DFT results

When the Fe2P-type BaCl₂ (101̄0) surface (6.9 Å thick film) is calculated with PBE0@PBE, the conduction band minimum below the vacuum level is 1.46 eV.
We ran PBEsol on the Si-I (111) surface (hydrogen-terminated film, 9.4 Å thick) and found that its conduction band minimum below the vacuum level is 3.78 eV.
When the CaZrNP (112̄0) surface in R3m (3.5 Å thick film) is calculated with BLYP, the conduction band minimum below the vacuum level is 2.08 eV.
Experimentally, SiO2 (phase not stated) has an electron affinity of 0.9 eV. When the (0001) surface of alpha-quartz SiO2 in P3221 (7.3 Å film) is calculated with PBE, the conduction band minimum below the vacuum level is 4.71 eV.
We ran rVV10 on an atomically thin sheet of 3R-WS₂ (2L) (remark: doubtful) and found that its conduction band minimum below the vacuum level is 3.99 eV.
We ran BLYP on the (112̄0) surface plane of Li₄CdP₂ (lithium cadmium phosphide) in R3̄m (10.9 Å thick film) and found that its conduction band minimum below the vacuum level is 2.71 eV.
When ZrO2 (phase not stated) is measured, the electron affinity is 2.07 eV. We ran r2SCAN on the monoclinic ZrO₂ (001) surface (10.6 Å thick film) (remark: doubtful: a label or description may not fit the structure that was computed) and found that its conduction band minimum below the vacuum level is 3.08 eV.
When a sheet of ZrTiSeS3O2 is calculated with LDA (remark: doubtful), the conduction band minimum below the vacuum level is 4.84 eV.
We ran rVV10 on a sheet of orthorhombic PdS2 in Pbca (1 layer) and found that its conduction band minimum below the vacuum level is 4.54 eV.
We ran HSE06+D3(BJ) on the CdZn₂SSe₂ (010) surface in Cm (8.1 Å thick film) and found that its conduction band minimum below the vacuum level is 3.66 eV.
When the Ga₂NP (100) surface in Pmn2₁ (3.5 Å thick film) is calculated with PBEsol, the conduction band minimum below the vacuum level is 3.03 eV.
We ran r2SCAN+D4 on the In₆AsP₂Sb₃ (101̄0) surface in P31m (13.4 Å thick film) and found that its conduction band minimum below the vacuum level is 4.20 eV.